K2NiBr6 (space group Fm-3m) by r2SCAN+U+rVV10 => formation energy per atom -1.01 eV/atom